DFT results

| Compound | Symmetry | Functional | Remark | Mixing energy relative to ScN and InN in the Fm-3m structure [meV/atom] |
|---|---|---|---|---|
| ordered Sc₀.₅In₀.₅N | No. 123 | WC | doubtful: it includes the strain energy of another functional's geometry | 81.70 |